DFT results

We ran hybrid DFT (HSE06) on an O vacancy near the interface of amorphous Al2O3 on β-Ga2O3(-201) (5.4 Å into the amorphous Al2O3 from interface 2, at a site bonded to 3 Al) (remark: one site in one model; one charge is only metastable; not converged with the cell's size; a lower structure may be missing; this method missed its lab check; includes rebonding) and found that its 1D configuration coordinate offset ΔQ, charge states +2/0 is 15.7 amu^½ Å.

When the cleavage of the Ga–P bond by HF in water for the Ga(OH)₂(H₂O)-PH₂ cluster model of GaP (6 additional explicit water molecules, 1 M etchant, alternative to the lowest pathway found, incoming group binds to the metal first) is calculated with ωB97M-V/SMD//B3LYP-D4 (remark: this method missed its lab check; the metal has fewer neighbors than in many solids, so may react far more easily than its film; the metal may hold too few waters; ωB97M-V's barriers on metals are below measured ones), the overall free-energy barrier ΔG‡ (25 °C, largest climb from the reactants or any earlier minimum) is 75.8 kJ mol⁻¹.

We ran B2GP-PLYP-D3(BJ)//ωB97X-D3(BJ) on the gas-phase dissociative electron attachment e⁻ + HfCpCl2 → HfCl2⁻ + Cp (remark: not checked against measurements) and found that its 0 K thermochemical threshold energy is 3.45 eV.

When a 5-atom Ir cluster on hydroxylated α-Al2O3(0001), with 15.3 bridging OH per nm² (unreacted with the surface) is calculated with DFT (PBEsol) (remark: the same calculation in r2SCAN+rVV10 missed its lab check; the flat form isn't level), the energy of the heaped or upright form less the flat-lying form is -1.40 eV.

When AlClF₂(a) → AlF₂(a) + Cl(a) on RhAl(110)-Al/Rh is calculated with rev-vdW-DF2 (remark: this method missed its lab check), the energy barrier for the surface reaction from the adsorbed initial state is 0.21 eV and the transition-state energy relative to the gas-phase reactant is -1.82 eV.

We ran a mean-field microkinetic model on r2SCAN+rVV10//rev-vdW-DF2 (worse than guessing on published processes) on thermal ALD of Ru on Ru(0001) from Ru(chd)(CO)3, then O2, then CH3OH (doses: 10 Pa for 2 s then 100 Pa for 10 s then 100 Pa for 10 s, with 5 s purges, chd: 1,3-cyclohexadiene) (remark: this model missed its lab check; the model has no sink for the precursor's carbon, so any that stays limits growth; unlimited, CVD-like growth from an endless supply of gas, with solid C favoured) and found that its net per-cycle Ru growth at 100 °C is 0.68 atoms/nm², its net per-cycle Ru growth at 200 °C is 190 atoms/nm², its net per-cycle Ru growth at 300 °C is 24000 atoms/nm² and its net per-cycle Ru growth at 400 °C is 120000 atoms/nm².

We ran rev-vdW-DF2 on interstitially dissolved carbon just under the stepped (321) face of molybdenum (1.8 carbon atoms per nm², in the most stable of the sites lying up to 2.15 Å under the surface) and found that its maximum host-atom displacement is 0.63 angstrom and its elastic strain energy stored in the host lattice is 1.34 eV.

We ran RPBE on rescaled r2SCAN geometries on C migration by the interstitial mechanism in Ni2Al3 [P-3m1] (remark: not checked against measurements) and found that its energy barrier to diffusion parallel to the (001) plane uncorrected for zero-point vibrations is 0.46 eV and its energy barrier to diffusion parallel to the (001) plane with zero-point vibrational energy from r2SCAN is 0.42 eV.